Simulation summary

| crystal | space group | case | functional | remark | result |
|---|---|---|---|---|---|
| quartz (SiO2) | P3221 | complex formed by a S-for-O substitution and the O vacancy (SO–VO), spin state with total moment 1 μB for defect charge +1 and 0 μB for defect charge 0, metastable form of the defect at charge 0 | DFT-HSE06 | one charge is never the lowest (negative U); such barriers missed their lab check, and real ones can be far lower | classical electron trapping barrier from configuration-coordinate potential energy curves, defect charge +1 before capture 0.44 eV; ΔEb for e⁻ capture (Marcus), initial charge state +1 0.40 eV; Marcus barrier for valence-band hole capture by the 0 charge state 2.00 eV |
| monoclinic HfO2 | P21/c | Os on Hf's site, net spin 0 μB at charge -2 and 1 μB at charge -3 | DFT-r2SCAN | a lower electronic state was found; one charge is never the lowest (negative U); one vibration describes it poorly; the carrier changes its orbital on the way; the host also self-traps holes; from an extrapolated curve; such barriers missed their lab check, and real ones can be far lower | classical barrier for hole capture at charge state -3 (configuration-coordinate diagram) 1.33 eV; Marcus barrier for valence-band hole capture by the -3 charge state 0.35 eV |
| InGaZnO4 | P2/m | complex formed by a Sn-for-Ga substitution and the O vacancy (SnGa–VO), cation-ordered structure, O site coordinated by 1 Ga + 3 In, average distance 2.15 Å, total magnetic moment 0 μB for q = +3 and 1 μB for q = +2, metastable configuration for q = +2 | DFT-r2SCAN | one charge is never the lowest (negative U); the pair isn't bound at some charges; one vibration describes it poorly; from an extrapolated curve; such barriers missed their lab check, and real ones can be far lower | classical electron trapping barrier from configuration-coordinate potential energy curves, defect charge +3 before capture 0.00 eV; ΔEb for e⁻ capture (Marcus), initial charge state +3 0.00 eV; Marcus barrier for valence-band hole capture by the +2 charge state 0.08 eV |
| β-Si3N4 | P63/m | complex formed by H in an interstitial position and O in an interstitial position (H_i–O_i), spin state with total moment 1 μB for defect charge 0 and 0 μB for defect charge -1, metastable form of the defect at charge -1 | HISS | one charge is never the lowest (negative U); from an extrapolated curve; such barriers missed their lab check, and real ones can be far lower | classical barrier for hole capture at charge state -1 (configuration-coordinate diagram) 0.06 eV |
| baddeleyite (ZrO2) | - | Li-for-Zr substitution (LiZr), spin magnetic moments of 1 and 0 μB in charge states -2 and -3, respectively | HISS | one charge is never the lowest (negative U); the host also self-traps holes; from an extrapolated curve; such barriers missed their lab check, and real ones can be far lower | classical barrier for hole capture at charge state -3 (configuration-coordinate diagram) 0.02 eV |
| hexagonal GaN | - | O in an interstitial position (O_i), spin state with total moment 1 μB for defect charge -1 and 0 μB for defect charge -2, metastable form of the defect at charge -2 | HISS | one charge is never the lowest (negative U); such barriers missed their lab check, and real ones can be far lower | classical electron trapping barrier from configuration-coordinate potential energy curves, defect charge -1 before capture 0.03 eV; ΔEb for e⁻ capture (Marcus), initial charge state -1 0.02 eV; classical barrier for hole capture at charge state -2 (configuration-coordinate diagram) 1.28 eV; Marcus barrier for valence-band hole capture by the -2 charge state 0.40 eV |
| corundum (Al2O3) | - | O vacancy (VO), spin magnetic moments of 0 and 1 μB in charge states 0 and -1, respectively | DD-r2SCAN | one charge is never the lowest (negative U); from an extrapolated curve; such barriers missed their lab check, and real ones can be far lower | classical electron trapping barrier from configuration-coordinate potential energy curves, defect charge 0 before capture 0.07 eV; ΔEb for e⁻ capture (Marcus), initial charge state 0 0.08 eV |
| 4H-SiC | P63mc | vacancy of C, on the quasi-cubic site of C, net spin 1 μB at charge -1 and 0 μB at charge -2 | HISS | one charge is never the lowest (negative U); this level is far from its measurements; such barriers missed their lab check, and real ones can be far lower | classical electron trapping barrier from configuration-coordinate potential energy curves, defect charge -1 before capture 0.03 eV; ΔEb for e⁻ capture (Marcus), initial charge state -1 0.01 eV; Marcus barrier for valence-band hole capture by the -2 charge state 1.71 eV |
| β-Ga2O3 | - | N in an interstitial position (N_i), spin state with total moment 1 μB for defect charge 0 and 0 μB for defect charge -1, metastable form of the defect at charge 0 | DD-r2SCAN | the carrier changes its orbital on the way; such barriers missed their lab check, and real ones can be far lower | classical electron trapping barrier from configuration-coordinate potential energy curves, defect charge 0 before capture 0.02 eV; ΔEb for e⁻ capture (Marcus), initial charge state 0 0.05 eV |
| zinc-blende SiGe | F-43m | vacancy of Si next to a vacancy of Si, an ordered alloy, net spin 1 μB at charge +1 and 0 μB at charge 0 | DFT-r2SCAN | the same atoms are lower as another defect; it has rearranged away from the named sites; the spin is unsure; may be a broken-symmetry spin state; one charge would lose its carrier to a band; from an extrapolated curve; such barriers missed their lab check, and real ones can be far lower | classical barrier for hole capture at charge state 0 (configuration-coordinate diagram) 0.05 eV |
| wurtzite AlN | P63mc | N-on-Al antisite defect (NAl), spin state with total moment 1 μB for defect charge -3 and 0 μB for defect charge -4, metastable form of the defect at charge -3 | DFT-HSE06 | an unsure charge correction; one vibration describes it poorly; such barriers missed their lab check, and real ones can be far lower | classical electron trapping barrier from configuration-coordinate potential energy curves, defect charge -3 before capture 0.29 eV; ΔEb for e⁻ capture (Marcus), initial charge state -3 0.14 eV |
| Si-I | - | Zn in an interstitial position (Zn_i), spin magnetic moments of 0 and 1 μB in charge states +2 and +1, respectively | DFT-HSE06 | such barriers missed their lab check, and real ones can be far lower | classical barrier for hole capture at charge state +1 (configuration-coordinate diagram) 1.85 eV; Marcus barrier for valence-band hole capture by the +1 charge state 2.18 eV |
| bixbyite In2O3 | - | O self-interstitial (O_i), spin magnetic moments of 1 and 0 μB in charge states +1 and 0, respectively | HISS | such barriers missed their lab check, and real ones can be far lower | classical electron trapping barrier from configuration-coordinate potential energy curves, defect charge +1 before capture 0.02 eV; ΔEb for e⁻ capture (Marcus), initial charge state +1 0.05 eV |